DFT results

Task: estimate the r2SCAN result for cubic Ni4 Sn12 Y1 [#204].
Answer: yttrium 4d density of states at the Fermi energy per eV per yttrium atom 0.36, nickel 3d density of states at the Fermi energy per eV per nickel atom 0.19, tin 5s density of states at the Fermi energy per eV per tin atom 0.054 and tin 5p density of states at the Fermi energy per eV per tin atom 0.33

Task: estimate the r2SCAN result for orthorhombic Ge1 Lu1 Ni1 [#62].
Answer: lutetium 5d density of states at the Fermi energy per eV per lutetium atom 0.42, lutetium 4f density of states at the Fermi energy per eV per lutetium atom 0.004, nickel 3d density of states at the Fermi energy per eV per nickel atom 0.51, germanium 4s density of states at the Fermi energy per eV per germanium atom 0.017 and germanium 4p density of states at the Fermi energy per eV per germanium atom 0.34

Q: What does r2SCAN give for tetragonal Hf1 Sn2 Zr2 [#127]?
A: The hafnium 5d density of states at the Fermi energy per eV per hafnium atom is 1.20, the zirconium 4d density of states at the Fermi energy per eV per zirconium atom is 0.93, the tin 5s density of states at the Fermi energy per eV per tin atom is 0.007 and the tin 5p density of states at the Fermi energy per eV per tin atom is 0.13.

Task: estimate the r2SCAN result for tetragonal Ba2 Ga1 Ge4 Mg3 [#115].
Answer: barium 5d density of states at the Fermi energy per eV per barium atom 0.12, gallium 4s density of states at the Fermi energy per eV per gallium atom 0.19, gallium 4p density of states at the Fermi energy per eV per gallium atom 0.17, germanium 4s density of states at the Fermi energy per eV per germanium atom 0.035 and germanium 4p density of states at the Fermi energy per eV per germanium atom 0.26

Q: What does r2SCAN give for rhombohedral Bi1 Cr1 S2 [#166]?
A: The bismuth 6s density of states at the Fermi energy per eV per bismuth atom is 0.027, the bismuth 6p density of states at the Fermi energy per eV per bismuth atom is 0.40, the chromium 3d density of states at the Fermi energy per eV per chromium atom is 0.033 and the sulfur 3p density of states at the Fermi energy per eV per sulfur atom is 0.019.

Task: estimate the r2SCAN result for cubic Mo1 Nb1 Ti2 [#216].
Answer: titanium 3d density of states at the Fermi energy per eV per titanium atom 0.94, niobium 4d density of states at the Fermi energy per eV per niobium atom 0.76 and molybdenum 4d density of states at the Fermi energy per eV per molybdenum atom 0.75

Q: What does r2SCAN give for tetragonal Nb1 Ru2 Sc1 [#123]?
A: The scandium 3d density of states at the Fermi energy per eV per scandium atom is 0.14, the niobium 4d density of states at the Fermi energy per eV per niobium atom is 0.34 and the ruthenium 4d density of states at the Fermi energy per eV per ruthenium atom is 0.16.

Task: estimate the r2SCAN result for monoclinic Pt1 Y5 [#12].
Answer: yttrium 4d density of states at the Fermi energy per eV per yttrium atom 0.71 and platinum 5d density of states at the Fermi energy per eV per platinum atom 0.17

Task: estimate the r2SCAN result for monoclinic Fe3 Ni3 P2 [#5].
Answer: iron 3d density of states at the Fermi energy per eV per iron atom 0.54, nickel 3d density of states at the Fermi energy per eV per nickel atom 0.38 and phosphorus 3p density of states at the Fermi energy per eV per phosphorus atom 0.17

Q: What does r2SCAN give for AgZnIn [P4/nmm]?
A: The silver 4d density of states at the Fermi energy per eV per silver atom is 0.031, the zinc 3d density of states at the Fermi energy per eV per zinc atom is 0.004, the indium 5s density of states at the Fermi energy per eV per indium atom is 0.091 and the indium 5p density of states at the Fermi energy per eV per indium atom is 0.30.

Task: estimate the r2SCAN result for HfNi15Sb4 [P4/mmm].
Answer: hafnium 5d density of states at the Fermi energy per eV per hafnium atom 0.24, nickel 3d density of states at the Fermi energy per eV per nickel atom 0.78, antimony 5s density of states at the Fermi energy per eV per antimony atom 0.019 and antimony 5p density of states at the Fermi energy per eV per antimony atom 0.58

Q: What does r2SCAN give for orthorhombic Fe1 Mn1 Zr1 [#74]?
A: The zirconium 4d density of states at the Fermi energy per eV per zirconium atom is 0.32, the manganese 3d density of states at the Fermi energy per eV per manganese atom is 0.81 and the iron 3d density of states at the Fermi energy per eV per iron atom is 0.71.

Q: What does r2SCAN give for hexagonal Eu1 Si1 Zn1 [#194]?
A: The europium 5d density of states at the Fermi energy per eV per europium atom is 0.44, the europium 4f density of states at the Fermi energy per eV per europium atom is 1.17, the zinc 3d density of states at the Fermi energy per eV per zinc atom is 0.009 and the silicon 3p density of states at the Fermi energy per eV per silicon atom is 0.21.

Q: What does r2SCAN+rVV10 give for monoclinic As1 Ge2 La6 Te3 [#12]?
A: The tellurium 5s density of states at the Fermi energy per eV per tellurium atom is 0.001 and the tellurium 5p density of states at the Fermi energy per eV per tellurium atom is 0.045.

Task: estimate the r2SCAN result for tetragonal Ba1 O4 Ru1 Sr1 [#107].
Answer: barium 5d density of states at the Fermi energy per eV per barium atom 0.037, strontium 4d density of states at the Fermi energy per eV per strontium atom 0.035, ruthenium 4d density of states at the Fermi energy per eV per ruthenium atom 1.15 and oxygen 2p density of states at the Fermi energy per eV per oxygen atom 0.13

Task: estimate the r2SCAN result for monoclinic Hf3 Ni7 Si4 [#12].
Answer: hafnium 5d density of states at the Fermi energy per eV per hafnium atom 0.71, nickel 3d density of states at the Fermi energy per eV per nickel atom 0.62 and silicon 3p density of states at the Fermi energy per eV per silicon atom 0.36

Task: estimate the r2SCAN result for orthorhombic As3 Ca3 Pt2 [#63].
Answer: calcium 3d density of states at the Fermi energy per eV per calcium atom 0.13, platinum 5d density of states at the Fermi energy per eV per platinum atom 0.24, arsenic 4s density of states at the Fermi energy per eV per arsenic atom 0.008 and arsenic 4p density of states at the Fermi energy per eV per arsenic atom 0.30

Task: estimate the r2SCAN+rVV10 result for monoclinic Co1 S6 V2 [#12].
Answer: cobalt 3d density of states at the Fermi energy per eV per cobalt atom 0.27, vanadium 3d density of states at the Fermi energy per eV per vanadium atom 0.19 and sulfur 3p density of states at the Fermi energy per eV per sulfur atom 0.11

Q: What does r2SCAN give for hexagonal As4 Ca1 Ru6 [#187]?
A: The calcium 3d density of states at the Fermi energy per eV per calcium atom is 0.14, the ruthenium 4d density of states at the Fermi energy per eV per ruthenium atom is 0.66, the arsenic 4s density of states at the Fermi energy per eV per arsenic atom is 0.040 and the arsenic 4p density of states at the Fermi energy per eV per arsenic atom is 0.12.

Q: What does r2SCAN give for hexagonal La3 P5 Ti1 [#193]?
A: The lanthanum 5d density of states at the Fermi energy per eV per lanthanum atom is 0.079, the lanthanum 4f density of states at the Fermi energy per eV per lanthanum atom is 0.052, the titanium 3d density of states at the Fermi energy per eV per titanium atom is 0.22 and the phosphorus 3p density of states at the Fermi energy per eV per phosphorus atom is 0.29.

Q: What does r2SCAN give for orthorhombic Ca3 Ga8 Pd3 [#71]?
A: The calcium 3d density of states at the Fermi energy per eV per calcium atom is 0.23, the palladium 4d density of states at the Fermi energy per eV per palladium atom is 0.16, the gallium 4s density of states at the Fermi energy per eV per gallium atom is 0.031 and the gallium 4p density of states at the Fermi energy per eV per gallium atom is 0.28.

Task: estimate the r2SCAN result for orthorhombic Pt1 Y3 [#63].
Answer: yttrium 4d density of states at the Fermi energy per eV per yttrium atom 1.05 and platinum 5d density of states at the Fermi energy per eV per platinum atom 0.14

Task: estimate the r2SCAN result for Au4In3Ga4 [Immm].
Answer: gold 5d density of states at the Fermi energy per eV per gold atom 0.084, indium 5s density of states at the Fermi energy per eV per indium atom 0.16, indium 5p density of states at the Fermi energy per eV per indium atom 0.31, gallium 4s density of states at the Fermi energy per eV per gallium atom 0.10 and gallium 4p density of states at the Fermi energy per eV per gallium atom 0.30

Q: What does r2SCAN give for Pt3CuAs8 [R-3]?
A: The platinum 5d density of states at the Fermi energy per eV per platinum atom is 0.17, the copper 3d density of states at the Fermi energy per eV per copper atom is 0.35, the arsenic 4s density of states at the Fermi energy per eV per arsenic atom is 0.052 and the arsenic 4p density of states at the Fermi energy per eV per arsenic atom is 0.29.